First-principles data

formula & system & method & remark & CQ(⁷⁵As) [MHz] & net unpaired spin inside the atomic Voronoi polyhedron [electrons] \\
\hline
GaAs & Vac_Ga–S_As pair, charge 0, spin 1, about Cs symmetry, nucleus: As with 3 Ga at 2.44 to 2.47 Å, 3.61 Å from the atom with the most spin & r²SCAN on HSE06 geometries & the ground state is unsure & 42.2 & 0.253 \\